| compound | symmetry | system | method | result |
|---|---|---|---|---|
| InAlO3 | R32, rhombohedral | [1-100] axis strained uniaxially by +1.5% | PBEsol | mean transverse strain -0.477 % |
| ordered Al0.5Ga0.5P0.75As0.25 | Pm, monoclinic | P = 0.5 GPa | HSE06@PBE | calculated band gap 1.92 eV |
| ordered Ga0.5Al0.5N | R3m, rhombohedral | (0001) biaxial strain, ε = +3% | PBE | volume 11.8 Å³/atom |
| ordered W0.25Mo0.75O3 | Pm, monoclinic | - | PBE+rVV10L | mean electron effective mass 0.95 m_e |